DFT results

Within r2SCAN, O_i in a-In-Ga-Zn-O (In:Ga:Zn = 4:1:1) (where, in charge state 0, a peroxide bond joins an O with 2.15 and 2.37 Å bonds to In and an O with 2.15, 2.28 and 2.38 Å bonds to In) (remark: a learned potential made the glass; not checked against measurements, and a related check on crystals missed; a single hole may be bound too weakly; one site in one model; includes a lasting rearrangement of the glass) is found to have a charge-state transition level (0/1-) under the CBM of 0.52 eV, a charge-state transition level (0/1-) referenced to the VBM of 0.61 eV and a charge-state transition level (1-/2-) referenced to the VBM of 0.41 eV.
Within HSE06 (relaxed in HSE06), O interstitial in amorphous In-Zn-O (In:Zn = 5:1) (mean across sites) (remark: a learned potential made the glass; not checked against measurements, and a related check on crystals missed) is found to have a charge-state transition level (0/1-) under the CBM of 0.04 eV.
interstitial O in amorphous In-Zn oxide (In:Zn = 1:3) (at a site where it rests at charge 0 as a peroxide ion, with O bonded to Zn at 1.98 Å, Zn at 2.04 Å, Zn at 2.42 Å, and O bonded to Zn at 1.98 Å, Zn at 2.04 Å) was studied in DD-PBE0 (remark: a learned potential made the glass; not checked against measurements, and a related check on crystals missed; a single hole may be bound too weakly; one site in one model; includes a lasting rearrangement of the glass), where its charge-state transition level (0/1-) under the CBM equals 0.32 eV and its charge-state transition level (0/1-) referenced to the VBM equals 2.46 eV.
Within HSE06, interstitial H in amorphous In-W oxide (In:W = 14:1) (156-atom sample no. 3) (remark: a learned potential made the glass; not checked against measurements; the RPA puts such levels lower in energy) is found to have a charge transition level ε(+1/-1) below the CBM using the lowest-energy site of each charge state (-1 state restricted to the hydride) of -1.26 eV.
interstitial O in amorphous In-Zn oxide (In:Zn = 1:1) (at a site where it rests at charge 0 as a peroxide ion, with O bonded to Zn at 1.96 Å, Zn at 2.09 Å, and O bonded to Zn at 2.06 Å, In at 2.13 Å) was studied in DD-PBE0 (remark: a learned potential made the glass; not checked against measurements, and a related check on crystals missed; a single hole may be bound too weakly; one site in one model), where its charge-state transition level (0/1-) under the CBM equals 0.21 eV, its charge-state transition level (1-/2-) under the CBM equals 1.36 eV, its charge-state transition level (0/1-) referenced to the VBM equals 2.33 eV and its charge-state transition level (1-/2-) referenced to the VBM equals 1.17 eV.
Within HISS, O-vacancy defect in an a-In-Ga-O film composition of In:Ga = 1:2 (atomic) (mean across sites) (remark: a learned potential made the glass; not checked against measurements; some of its traps are shallow in r2SCAN, and may ionise in a larger cell) is found to have a charge-state transition level (2+/0) under the CBM of 0.32 eV and a position of the +2/0 charge-state transition below the conduction band bottom, once each charge state has taken any downhill hop of 0.17 eV.
Within r2SCAN, interstitial hydrogen in amorphous SnO<sub>2</sub> (N = 156 atoms, sample 5) (remark: a learned potential made the glass; not checked against measurements; the RPA puts such levels lower in energy; the trap may ionise in a larger cell) is found to have a (+1/-1) charge transition level below the conduction band minimum, between the most stable site of each charge state of -0.80 eV.
Within DD-RSH-CAM, the point defect P<sub>i</sub> in tetragonal TiBaO<sub>3</sub> in P4mm (remark: the perfect host is probably unstable at 0 K; a lower state may be missing; this method missed its lab check) is found to have a charge-state transition level (3+/1-) under the CBM of 0.35 eV.
Cl_O in amorphous In-Ga-Zn-O (In:Ga:Zn = 3:2:1) (O site, first shell in the undefected cell: 2 Ga at 1.88, 1.89 Å + 2 In at 2.25, 2.29 Å) was studied in DD-PBE0 (remark: a learned potential made the glass; not checked against measurements; one site in one model; one of its charges may have a lower form; includes a lasting rearrangement of the glass), where its charge-state transition level (1+/1-) under the CBM equals -0.25 eV.
interstitial H in amorphous In2O3 (in cells of 150 atoms) (sample-averaged) was studied in r2SCAN (remark: a learned potential made the glass; not checked against measurements; the RPA puts such levels lower in energy; some of its traps are shallow in r2SCAN, and may ionise in a larger cell), where its (+1/-1) charge transition level below the conduction band minimum, between the most stable site of each charge state equals -1.33 eV.
Within HSE06, Bi on B's site beside a vacancy of N in free-standing monolayer h-BN (remark: the conduction band edge is a weakly bound state; such values missed their lab check) is found to have a charge-state transition level (1+/0) under the CBM of 3.91 eV and a charge-state transition level (0/1-) under the CBM of 1.88 eV.
Within HSE06, H interstitial in amorphous In-Mg-O (In:Mg = 5:1) (mean across sites) (remark: a learned potential made the glass; not checked against measurements; the RPA puts such levels lower in energy) is found to have a charge transition level ε(+1/-1) below the CBM with the -1 state restricted to the hydride of -1.30 eV.